Calculated properties

Al–Cl bond cleavage (Al(N(CH3)2)3Cl* → Al(N(CH3)2)3* + Cl*) on the Al/Sc termination of Al3Sc(111) was studied in harmonic transition-state theory on RPBE//rev-vdW-DF2, where its log10 of the forward rate constant in s⁻¹ at 200 °C equals 10.7, its log10 of the forward rate constant in s⁻¹ at 300 °C equals 11.4, its log10 of the forward rate constant in s⁻¹ at 400 °C equals 11.9 and its log10 of the reverse rate constant in s⁻¹ at 300 °C, per site at unit coverages equals 5.5.

CCC* dissociation into C2* and C* on the Ru/Si-terminated (110) surface of CsCl-type RuSi was studied in harmonic transition-state theory on RPBE//rev-vdW-DF2 (remark: the barrier may be too low, as DFT didn't follow the whole path), where its log10 of the forward rate constant in s⁻¹ at 200 °C equals -5.1, its log10 of the forward rate constant in s⁻¹ at 300 °C equals -1.9, its log10 of the forward rate constant in s⁻¹ at 400 °C equals 0.4 and its log10 of the reverse rate constant in s⁻¹ at 300 °C, per site at unit coverages equals 1.0.

Within harmonic transition-state theory on rev-vdW-DF2, the formation of Al(N(CH3)2)* and C2H5* from Al(N(CH3)2)(C2H5)* on the Al3Ta(110) surface terminated by aluminum (remark: this method missed its lab check on barriers; the saddle has no imaginary mode on a rigid slab) is found to have a log10 of the forward rate constant in s⁻¹ at 200 °C of 3.1, a log10 of the forward rate constant in s⁻¹ at 300 °C of 5.0, a log10 of the forward rate constant in s⁻¹ at 400 °C of 6.3 and a log10 of the reverse rate constant in s⁻¹ at 300 °C, per site at unit coverages of 11.8.

the reaction of adsorbed Ta(NH2)I2 with adsorbed H to form adsorbed Ta(NH2)I and HI on the N-terminated (10-11) surface of ε-TaN was studied in harmonic transition-state theory on RPBE//rev-vdW-DF2 (remark: a much lower path may exist; no saddle, and the path may rise further), where its log10 of the site-normalized forward rate constant in s⁻¹ at unit coverages, 200 °C equals -18.3, its log10 of the site-normalized forward rate constant in s⁻¹ at unit coverages, 300 °C equals -12.8, its log10 of the site-normalized forward rate constant in s⁻¹ at unit coverages, 400 °C equals -8.9 and its log10 of the reverse rate constant in s⁻¹ at 300 °C, per site at unit coverages equals 2.8.